First-principles data

We ran HSE06 on Ba3Hf2ZrP6 [C2/m] and found that its formation energy from the elements is -1.29 eV per atom.
We ran PBEsol on Al$_{4}$NiPt$_{3}$ [P4/mmm] and found that its formation energy from the elements is -0.87 eV per atom.
We ran SevenNet-0 (machine-learned potential) on ErRb$_{3}$P$_{2}$O$_{8}$ [P$\bar{3}$m1] and found that its formation energy from the elements is -2.62 eV per atom.
We ran LDA on ZnCd$_{3}$S$_{2}$Te$_{2}$ [P3m1] (remark: doubtful: it includes the strain energy of another functional's geometry) and found that its formation energy from the elements is -0.48 eV per atom.
When HfLa$_{4}$As$_{5}$ [I4] is calculated with MS1 (remark: doubtful: it includes the strain energy of another functional's geometry), the formation energy from the elements is -1.46 eV per atom.
We ran HSE06 on Mn$_{4}$NbTi$_{3}$ [Pmmm] and found that its formation energy from the elements is 0.56 eV per atom.
We ran HSE06 on TlKTe$_{2}$ [I4/mcm] and found that its formation energy from the elements is -0.62 eV per atom.
When CuNiCo$_{4}$ [P3m1] is calculated with HSE06 (remark: doubtful: it includes the strain energy of another functional's geometry), the formation energy from the elements is 0.04 eV per atom.
When NiPdCo$_{6}$ [P3m1] is calculated with r2SCAN, the formation energy from the elements is 0.05 eV per atom.
When Cd$_{3}$BeS$_{2}$Te$_{2}$ [R3m] is calculated with HSE06, the formation energy from the elements is -0.64 eV per atom.
When Re$_{4}$USc [P6$_{3}$mc] is calculated with mBEEF (remark: doubtful: it includes the strain energy of another functional's geometry), the formation energy from the elements is -0.02 eV per atom.
We ran PBEsol on AlCo$_{8}$B$_{3}$ [P422] and found that its formation energy from the elements is -0.17 eV per atom.